[MACE-MPA-0 (machine-learned potential)] Mg2NiCu (Fm-3m): B_0 = 73 GPa
[DFT (r2SCAN)] TiCr2MnO8 (Cm): B_0 = 200 GPa
[DFT-PBEsol] Rh2Co3Ni (P3m1): B_0 = 247 GPa
[DFT-PBEsol] Ba4SO3 (P-43m): B_0 = 47 GPa
[MACE-MPA-0 (machine-learned potential)] NbV2Cr21 (C2/m): B_0 = 228 GPa
[DFT-PBEsol] Sc2ZnO4 spinel: B_0 = 162 GPa
[PET-MAD-S 1.6 (machine-learned potential)] RhPt3Cu12 (P4/mmm): B_0 = 166 GPa
[PET-MAD-S 1.6 (machine-learned potential)] Zr3C (R-3m): B_0 = 103 GPa
[DFT-PBEsol] chalcopyrite CdSiAs2 (I-42d): B_0 = 67 GPa
[DFT-PBEsol] Mg2NbIr (F-43m): B_0 = 145 GPa
[PET-OMat-S (machine-learned potential)] Ta4NbC4 (I4/m): B_0 = 277 GPa
[PET-OMat-S (machine-learned potential)] LaAg2Zn (R-3m): B_0 = 59 GPa